Q: What does r2SCAN give for Zr at the Ba position (next to 4 Al and 8 Ga) in Ba$_{2}$Ga$_{3}$Al [Fmmm] (on 1 of 8 sublattice sites)?
A: The mean density of states in a window of roughly ±0.4 eV centred on E$_{F}$ is 0.562 states/eV per atom.

Task: estimate the BEEF-vdW result for Re at the W position (next to 8 W) in W$_{3}$Mo [Fm$\bar{3}$m] (on 1 of 24 sublattice sites) (remark: doubtful).
Answer: mean density of states in a window of roughly ±0.4 eV centred on E$_{F}$ 0.585 states/eV per atom

Q: What does PBEsol give for CePd2Ge2 [I4/mmm] (remark: doubtful)?
A: The mean density of states in a window of roughly ±0.4 eV centred on E$_{F}$ is 2.070 states/eV per atom.

Task: estimate the PBEsol result for Y$_{3}$ScPt$_{12}$ [P4/mmm].
Answer: mean density of states in a window of roughly ±0.4 eV centred on E$_{F}$ 0.623 states/eV per atom